Simulation summary

In experiments on Co (P63/mmc), the band gap is 0 eV (a metal, no gap). We ran r2SCAN on alpha-cobalt [#194] and found that its calculated bandgap energy is 0.00 eV.
We ran HSE06 on LiNaTe [#129] and found that its calculated bandgap energy is 3.13 eV.
When AlHg$_{2}$KTe$_{4}$ [#23] is calculated with HSE06, the calculated bandgap energy is 1.80 eV.
When TaNaO$_{2}$ [#194] is calculated with HSE06, the calculated bandgap energy is 2.26 eV.
We ran HSE06 on La$_{5}$Sr$_{3}$Li$_{3}$O$_{12}$ [#6] and found that its calculated bandgap energy is 4.44 eV.
When Zn$_{2}$SiSe$_{4}$ [#121] is calculated with G0W0 with spin-orbit coupling, the calculated bandgap energy is 3.61 eV.
We ran HSE06 on K2MgGeO4 [Pca21] and found that its calculated bandgap energy is 5.49 eV.
We ran r2SCANh on Hf$_{2}$CN$_{2}$F$_{6}$ [#65] and found that its calculated bandgap energy is 4.51 eV.
We ran HSE06 on Cd$_{4}$MgS$_{5}$ [#82] and found that its calculated bandgap energy is 2.59 eV.
We ran r2SCANh on Ti$_{2}$HgO$_{5}$ [#2] and found that its calculated bandgap energy is 4.36 eV.
Experimentally, ZnTe (F-43m) has a band gap of 2.2 eV (approximate). When ZnTe [P6422] is calculated with DD-RSH-CAM with spin-orbit coupling, the calculated bandgap energy is 1.48 eV.
We ran HSE06 on Cs$_{4}$Ba$_{3}$BiC$_{4}$O$_{12}$SeF$_{3}$ [#6] and found that its calculated bandgap energy is 1.78 eV.
We ran HSE06 on SrLaAlO4 [I4mm] and found that its calculated bandgap energy is 4.60 eV.
We ran HSE06 on Ti$_{3}$O$_{3}$N$_{2}$ [#63] and found that its calculated bandgap energy is 2.78 eV.
We ran evGW0 on YAlSe2S [Pnma] and found that its calculated bandgap energy is 3.03 eV.
When PbCuCrS3 [Cmcm] is calculated with r2SCAN+rVV10, the calculated bandgap energy is 0.27 eV.
When Al$_{2}$InF$_{7}$ [#26] is calculated with HSE06, the calculated bandgap energy is 2.94 eV.
When Ga$_{4}$BaTe$_{7}$ [#31] is calculated with HSE06, the calculated bandgap energy is 1.82 eV.
We ran HSE06 on InAu$_{3}$O$_{6}$ [#12] and found that its calculated bandgap energy is 2.53 eV.
When B$_{2}$AsP [#33] is calculated with r2SCAN, the calculated bandgap energy is 1.32 eV.
When Mo$_{2}$HgTe$_{2}$Se$_{2}$ [#164] is calculated with HSE06, the calculated bandgap energy is 0.96 eV.
When CdMg$_{2}$SeS$_{2}$ [#36] is calculated with r2SCAN+rVV10, the calculated bandgap energy is 2.93 eV.
When Zr$_{2}$HfGeO$_{8}$ [#121] is calculated with HSE06, the calculated bandgap energy is 5.78 eV.
When NaYCd2Te4 [P-3m1] is calculated with DD-r2SCANH with spin-orbit coupling, the calculated bandgap energy is 1.88 eV.
When GaSiAs [P212121] is calculated with r2SCANh, the calculated bandgap energy is 0.88 eV.
We ran HSE06 on Ti$_{2}$PoO$_{6}$ [#2] and found that its calculated bandgap energy is 3.84 eV.
As measured, ZnSiAs2 (I-42d) has a band gap of 1.74 eV. When ZnSiAs2 [P-4m2] is calculated with HSE06, the calculated bandgap energy is 0.86 eV.
We ran HSE06 on Nb$_{2}$MgO$_{4}$ [#51] and found that its calculated bandgap energy is 2.00 eV.
When Sc$_{2}$OSe$_{2}$ [#12] is calculated with HSE06, the calculated bandgap energy is 1.26 eV.
We ran r2SCAN on SrPbLuTaO6 [P21] and found that its calculated bandgap energy is 4.01 eV.
When TlInPO$_{4}$F [#33] is calculated with HSE06, the calculated bandgap energy is 5.40 eV.
We ran HSE06 on SnGaInBeAs$_{4}$ [#82] and found that its calculated bandgap energy is 1.20 eV.